Simulation summary

SiH2(NHtBu)2 adsorbed on Si(111), with one CH3 on each top Si atom, coverage 0.65 per nm², intact / r2SCAN+rVV10 / shortest nonbonded distance from adsorbate H to surface H 2.23 Å